DFT results

SnSSe (space group P2₁/m, No. 11)
functional: PBE+D3(BJ)
mean spacing of neighbouring layers: 5.940 Å

Ga₂AlSb₃ (space group Pm, No. 6)
functional: mBJ
calculated width of the largest electronic gap close to EF: 1.015 eV
calculated HOMO-LUMO energy gap ΔEHL: 1.015 eV